DFT results

crystal; space group; case; functional; remark; result
B3 AlP; -; carbon atom occupying an aluminum lattice site, charge +1, no free-carrier scattering, 1e20 defects/cm³; PBEsol (partly with r2SCAN force constants) + T-matrix and Boltzmann transport; "the same calculation in r2SCAN missed its lab check on dopants that give free carriers; the defect's scattering is probably a little low"; "average inverse phonon lifetime due to defects at 1 THz 0.076 ns⁻¹; average inverse phonon lifetime due to defects at 1.5 THz 0.52 ns⁻¹; average inverse phonon lifetime due to defects at 2 THz 2.4 ns⁻¹; average inverse phonon lifetime due to defects at 3 THz 34 ns⁻¹; average inverse phonon lifetime due to defects at 4 THz 100 ns⁻¹; average inverse phonon lifetime due to defects at 6 THz 140 ns⁻¹"
gaseous SnH2Cl2; -; name: dichlorodihydridotin; ωB97M-V without VV10//ωB97X-D3(BJ); not checked against measurements; isotropic static electronic polarizability 9.98 Å3
CuAl2; I4/mcm; Mn on Al's site, rich limits set by the pure elements or spontaneous vacancies, ignoring other compounds; optB86b-vdW on r2SCAN geometries; not checked against measurements; "defect formation energy of dissolved Mn, Cu-rich chemical potentials, bulk Mn reference 0.44 eV; defect formation energy of dissolved Mn, Al-rich chemical potentials, bulk Mn reference 0.67 eV"
amorphous Si₃N₄ with 4.3×10¹⁴ cm⁻² NH₂ and 4.3×10¹⁴ cm⁻² NH; -; "reaction N-H* + Ru(EtCp)2 → N-Ru(EtCp)* + EtCpH (Ru(EtCp)2 = bis(ethylcyclopentadienyl)ruthenium) at a full inhibitor layer of butyltrihydroxysilane (bound by Si(nBu)(OH)3 + NH2* → SiC4H11O3* + NH3; 3.4 per nm²), less one molecule per cell,, 1.16 nm² cell, gas at 10 Pa"; transition-state theory on rev-vdW-DF2//r2SCAN+rVV10; "not checked against measurements; an unconfirmed saddle; its edge-sharing tetrahedra may be unusually reactive; one patch of a glass that a learned potential made; the reference layer relaxed to a lower form; the slab has a lower form; with estimated vibrations"; log10 of the rate constant from the adsorbed state in s⁻¹ at 250 °C -20.5